{"compound": "ZnS(110) (B3 structure) with a partially dissociated H2S layer (1:1 with surface Zn, one-third present as SH + H)", "system": "band of the free S-H stretch of weakly hydrogen-bonded SH2 bonded to Zn (one mode per cell) at the reacting site after the step S-H* + HfCl4 → S-HfCl3* + HCl, 1.2 nm² cell", "method": "r2SCAN+rVV10", "remark": "the product may have lower forms; rough for a hydrogen-bonded group", "fundamental frequency in the Morse oscillator model [1/cm]": 2548}
{"compound": "a-SiO2 surface at a coverage of 4.1 OH/nm²", "system": "band of the O-H stretch of hydrogen-bonded OH bonded to Si (the lower in wavenumber of 2 such; 2 modes per cell) at the reacting site after the step O-H* + Si(nPr)(OMe)3 → O-Si(OMe)3* + C3H8, 1.5 nm² cell", "method": "r2SCAN+rVV10", "remark": "such values missed their lab check in r2SCAN+rVV10; one small patch, and a learned potential made the glass; the product may have lower forms; rough for a hydrogen-bonded group", "fundamental frequency in the Morse oscillator model [1/cm]": 3136}
{"compound": "hydroxylated α-Al2O3(0001) with a bridging OH density of 15.3 nm⁻²", "system": "band of the O-H stretch of hydrogen-bonded OH bonded to two Al (the higher in wavenumber of 2 such; 3 modes per cell) at the reacting site after the step O-H* + Si(nPr)Cl3 → O-Si(nPr)Cl2* + HCl, 1.4 nm² cell", "method": "r2SCAN+rVV10", "remark": "such values missed their lab check in r2SCAN+rVV10; the product may have lower forms; rough for a hydrogen-bonded group", "fundamental frequency in the Morse oscillator model [1/cm]": 3543}
{"compound": "β-Si3N4(0001) surface terminated with 6.0 NH2 and 6.0 NH per nm²", "system": "band of the symmetric N-H stretch of weakly hydrogen-bonded NH2 bonded to Hf and Si (one mode per cell) at the reacting site before the step N-Hf(NH2)(NEtMe)2* + NH3 → N-Hf(NH2)2(NEtMe)* + HNEtMe (earlier: Hf(NEtMe)4 binds at N-H and loses NEtMe as HNEtMe, then NH3 replaces the grafted group's NEtMe with NH2, releasing HNEtMe), 1.5 nm² cell", "method": "r2SCAN+rVV10", "remark": "such values missed their lab check in r2SCAN+rVV10; rough for a hydrogen-bonded group", "fundamental frequency in the Morse oscillator model [1/cm]": 3295}